DFT results

compound; space group; case; method; remark; off-center displacement of Mo [angstrom]
C; Fd-3m; Mo on C's site, charge -1, 1 unpaired electron; r2SCAN meta-GGA; rough, as its electronic state depends on the k-points; 0.01